We ran RPBE on F at the Cu(111)/α-Al2O3(0001) coincidence interface with Al-terminated α-Al2O3 (one solute atom per 0.72 nm², with Al2O3 strained -4.2% and -4.2% to fit a 13:4 surface-cell match at 13.9° rotation) (remark: not checked against measurements; an idealized interface, with no sites tried inside the Al2O3; the cell's two interfaces act on each other across the thin layer) and found that its segregation energy at the preferred site with respect to the substitutional position in bulk Cu (negative = exothermic) is -2.46 eV. When an ordered monolayer of the carboxylic acid C7H5F9O2 (R-COOH → RCOO* + H*, R = 1H,1H,2H,2H-perfluorohexyl, H* on a surface anion) on clean AlN(10-10) surface (packing density 2.59 molecules/nm², 2 per supercell) is calculated with optB88-vdW on rev-vdW-DF2 geometries (remark: this kind of calculation missed its lab check; such changes were mostly too negative), the coating-induced vacuum level shift without band bending is -0.12 eV. We ran DLPNO-CCSD(T)/CBS//B3LYP-D4 plus ωB97M-V/SMD solvation on HF-induced Si–Br bond rupture in SiH3-Br in aqueous media (with 3 extra explicit water molecules and 1 M etchant, via an associative route) (remark: this method missed its lab check; no saddle was found, so a constrained structure stands in for it) and found that its Gibbs free energy of TS2 (Si–Br bond cleavage) relative to the separated reactants at 25 °C is 2.0 kJ mol⁻¹. We ran r2SCAN on HSE06 geometries on C on Si's site next to Ti on Si's site in β-Si3N4 [P63/m] (charge -3, spin 1/2, about C1 symmetry, nucleus: C with 3 N at 1.43 to 1.51 Å and 1 Si at 1.88 Å, part of the defect, 3.12 Å from the atom with the most spin) (remark: in a test radical the isotropic part was over 25% off the all-electron value) and found that its carbon-13 contact hyperfine coupling is 3.61 MHz and its axial component b of the carbon-13 hyperfine tensor (A∥ = a + 2b) is 0.57 MHz. When the band of the antisymmetric deformation of CH3 bonded to N (mixed with the umbrella of CH3 bonded to N; the higher in wavenumber of 2 such; 16 modes per cell) at the reacting site after the step Ti(NMe2)4 → Ti(NMe2)3* + NMe2* on bare Ir(111) (1.0 nm² cell) is calculated with PBEsol (remark: such values missed their lab check in r2SCAN+rVV10; the product may have lower forms), the mean harmonic wavenumber weighted by IR intensity is 1403 cm-1. We ran r2SCAN on HSE06 geometries on gallium-site iridium (Ir_Ga) in β-Ga2O3 (charge +1, spin 1/2, on the Ga site with 6 O at a mean 2.00 Å, about Cs symmetry, nucleus: Ga with 6 O at 1.92 to 2.10 Å, 3.1 Å from the atom with the most spin, mean of 2 alike) (remark: the isotropic part lacks core polarization; in a test radical the isotropic part was over 25% off the all-electron value) and found that its isotropic hyperfine parameter a(⁶⁹Ga) is -13.0 MHz and its dipolar hyperfine coupling T(⁶⁹Ga) (A∥ = A_iso + 2T) is 0.41 MHz. When the reaction O-VCl3* + H2O + H2O → O-VCl2(OH)* + HCl + H2O (co-reactant's ligand exchange; following O-H* + VCl4 → O-VCl3* + HCl; the grafted V is bonded to one O and one OH of the surface) on silanol-terminated SiO2(101) in the α-cristobalite structure, α_OH = 4.9 OH/nm² (single silanols only) (1.63 nm² supercell) is calculated with RPBE//r2SCAN+rVV10 (remark: not checked against measurements), the co-adsorption energy of both molecules before reaction, negative if bound is -0.92 eV, the energy of the separated products relative to the separated reactants is -0.05 eV, the energy change from separated reactants to products still adsorbed on the surface is -0.15 eV and the E(both gaseous products desorbed) − E(both adsorbed) is 0.10 eV. When an O atom (bonded to O, and to As of the surface) of intact adsorbed O2 on bare GaAs(110) (coverage 0.74 per nm²) is calculated with HSE06 ΔSCF on r2SCAN+rVV10 geometries (remark: not checked against measurements; a bond of the surface opens; less sure, as electrons probably drifted into a level that the hole pulls down), the ΔBE(O 1s) vs. gas-phase H2O (reference O bonded to 2 H) is -3.10 eV. We ran ωB97X-D3(BJ) on the reactant complex of the gas-phase ligand exchange Mo((CH3)3CN)2Cl2 + SiH3N(CH3)2 → Mo((CH3)3CN)2(N(CH3)2)Cl + SiH3Cl (spin multiplicity 1) and found that its Mo–Cl distance (bond broken in the reaction) is 2.37 Å, its Mo-Cl Mayer bond order (bond broken by the reaction) is 0.85, its Si–N distance (bond broken in the reaction) is 1.80 Å, its Si-N Mayer bond order (bond broken by the reaction) is 0.84, its separation of the molybdenum and nitrogen atoms between which the reaction forms a bond is 2.40 Å and its Mayer bond order of the Mo–N bond formed in the reaction is 0.34. When Y on C's site in C [Fd-3m] (net spin 1 μB at charge +2 and 0 μB at charge +1) is calculated with HISS (remark: may be a broken-symmetry spin state; the spin is unsure; such values missed their lab check), the emission linewidth at 0 K for electron capture by the +2 charge state is 0.15 eV. We ran r2SCAN on an Ni atom dissolved interstitially in amorphous La2O3 (charge state 0, ground-state site in each structural model, averaged over models) (remark: not checked against measurements; a learned potential made the glass; charge or spin leaves the guest in some cells; the glass settled further in some cells) and found that its E_sol vs. bulk Ni is 1.07 eV and its solution energy relative to a free nickel atom is -3.52 eV. When an O atom (bonded to 2 In and 2 Zn; to 2 In and 1 Zn without the defect; 2.60 Å from the defect) at an O vacancy holding two H (charge 0; as one H on metal and a hydroxyl; the missing O was bonded to 3 In; nearest metals In at 2.0 Å, In at 2.2 Å, In at 2.3 Å, Zn at 3.0 Å and In at 3.2 Å) in InGaZnO4 in the amorphous phase is calculated with HSE06 on r2SCAN geometries (remark: such values missed their lab check; a learned potential made the glass; includes a lasting rearrangement of the glass), the ¹⁷O quadrupolar coupling constant C_Q is 2.86 MHz. When a C atom (in C6H18N3Zr; bonded to 3 H and N; one of 6 alike) of the adsorbed product of the step O-H* + Zr(NMe2)4 → O-Zr(NMe2)3* + HNMe2 on Ge(100)-(2×1), with one OH and one H on each dimer, and every OH on the same side of the row (coverage 0.78 per nm²) is calculated with PBEsol ΔSCF on r2SCAN+rVV10 geometries (remark: not checked against measurements; the product may have lower forms), the C 1s core-level binding-energy shift relative to C bonded to 3 H and N in gaseous Zr(NMe2)4, averaged over 8 such atoms is -0.55 eV. When the fluorine–iron complex (F_N–Fe_Ga) in GaN (charge-state-specific ground-state geometry) is calculated with DD-r2SCAN (remark: not checked against measurements), the charge-state +2 relaxation volume, Fermi level pinned to the valence band edge is 7.0 Å³, the ΔV_rel (q = +2, E_F = E_C) is 19.1 Å³, the formation energy shift per percent of tensile biaxial (001) strain, q = +2, at E_F = E_V is -211 meV/%, the strain derivative of the defect formation energy for uniaxial stress along [100] (tensile strain positive), charge state +2, E_F at the VBM, minimum over defect orientations is -73 meV/% and the max ∂E_form/∂ε for [100] uniaxial stress, tension positive, maximum taken over orientations, charge state q = +2, ε_F = VBM is -68 meV/%. When gaseous CuCp(PH3) (name: (cyclopentadienyl)(phosphine)copper) is calculated with G0W0@ωB97X-D3(BJ)//ωB97X-D3(BJ) (remark: not checked against measurements), the negative of the energy of occupied level 13 relative to vacuum, counted from the highest, degenerate levels grouped is 21.9 eV and the negative of the energy of occupied level 14 relative to vacuum, counted from the highest, degenerate levels grouped is 26.1 eV. We ran LAK on r2SCAN geometries on Be-doped Ge (Fd-3m, 6.8×10²⁰ cm⁻³, 1.56 at.% substitutional Be) (periodically repeated neutral dopants, lattice constants fixed at the undoped r2SCAN values, no SOC, L-point conduction band edge) (remark: not checked against measurements) and found that its E_VBM − E_F of the pure host at equal hole concentration with a homogeneous compensating background charge is 0.483 eV.